Simulation summary

When the (11-20) surface of Ti2VMoC4 (#160) (7.5-Å-thick slab) is calculated with DFT (PBEsol), the computed band gap is 0.0 eV.
We ran DFT (PBEsol) on CmPd3 (#221) (remark: not the ground state) and found that its net moment is 1.7 μB/atom.
We ran r2SCAN+D3(BJ)-ATM on Zn4In4PO9 (#8) (dopants far apart) and found that its net spin moment of the cell is 2 μB and its largest spin moment on one atom is 0.404 μB.
We ran rev-vdW-DF2 on Zr3AlN (#63) and found that its density of states within about 0.4 eV of the Fermi level is 0.626 states/eV per atom.
When As_Te in ordered InTe0.5Se0.5 (#187) (12.5% As substitution) is calculated with rev-vdW-DF2 (remark: doubtful), the net spin moment of the cell is 0.226 μB and the largest spin moment on one atom is 0.015 μB.
When Ni3PtSi8 (#221) is calculated with MACE-MPA-0 (machine-learned potential), the shear modulus (Hill average) is 35.71 GPa, the Young's modulus (Hill average) is 99.01 GPa, the highest zone-centre vibration of the computed cell is 330.7 cm⁻¹, the energy of mixing from NiSi2 and PtSi2 in the Fm-3m structure is 12.07 meV/atom, the Poisson's ratio (Hill average) is 0.387 and the longitudinal speed of sound in a polycrystal is 5.771 km/s.
We ran DFT-LDA on the (010) surface of Al2BiSbO8 (#65) (9.8-Å-thick slab) and found that its computed band gap is 0.5 eV.
When a neutral Ag-on-Ga antisite (5-fold site) in Sr2AgGa3Ge4 (P-4m2) (30-atom cell) is calculated with DFT (PBEsol), the density of states within about 0.4 eV of the Fermi level is 0.329 states/eV per atom.
We ran r2SCAN meta-GGA on a neutral Ti vacancy (site 2 of 2) in Ti3CrC4 (R-3m) (32-atom cell, from the pure elements) and found that its defect formation energy is 9.0 eV.
When Au_W in orthorhombic tungsten diphosphide (25% Au substitution) is calculated with TASK, the density of states within about 0.4 eV of the Fermi level is 0.279 states/eV per atom.
We ran optB88-vdW on L12 NbRu3 and found that its density of states within about 0.4 eV of the Fermi level is 1.115 states/eV per atom.
We ran r2SCAN+D4 on AlGa5Si6P6 (#8) and found that its hole mass (harmonic mean over directions) is 0.286 m_e and its energy of mixing from AlSiP and GaSiP in the R3m structure is -2.551 meV/atom.
When neutral Sb_In (site 5 of 6) in In6GaSb7 (#1) (28-site supercell, all Δμ = 0 relative to the elemental phases) is calculated with DFT (PBEsol) (remark: doubtful), the defect formation energy is 1.3 eV.
We ran AM05 on P_C (next to 5 Nb) in TiNbCN (#187) (16.7% P substitution) and found that its density of states within about 0.4 eV of the Fermi level is 0.487 states/eV per atom.
When In_Ni in BaNiO2 (#63) (1-in-8 replacement) is calculated with r2SCAN meta-GGA, the net spin moment of the cell is 0.999 μB and the largest spin moment on one atom is 0.530 μB.
We ran HSE06 hybrid DFT on CaH2PbO2Br2 (Cm) and found that its computed band gap is 4.2 eV.
We ran rMS-RPBEl on the (110) surface of VCrFeSi (F-43m) (6.0 Å film) (remark: doubtful) and found that its work function is 4.5 eV.
When Cu_Si in orthorhombic silicon(IV) sulfide (#72) (1-in-12 replacement) is calculated with rVV10, the substitution energy is 3.6 eV.
When the (001) surface of Mn2Fe (#15) (7.8-Å-thick slab) is calculated with r2SCAN meta-GGA, the work function is 5.0 eV.
We ran MS2 on Ti3Si2 (#127) (remark: doubtful: it includes the strain energy of another functional's geometry) and found that its energy of formation is -0.7 eV/atom.
We ran r2SCAN+rVV10 on Sc substituting for In in La6In2CO (Fm-3m) (1 in 8) (remark: doubtful) and found that its substitution energy is 2.8 eV.
When the (10-10) surface of Ba6IrPt (#148) (11.0-Å-thick slab) is calculated with HSE06 hybrid DFT, the computed band gap is 0.0 eV.
We ran PBEsol+SOC on the (001) surface of Co2Pt (#141) (5.5-Å-thick slab) and found that its work function is 5.2 eV.
We ran r2SCAN meta-GGA on In5GaAs2Sb4 (#8) and found that its volume is 32 Å³/atom.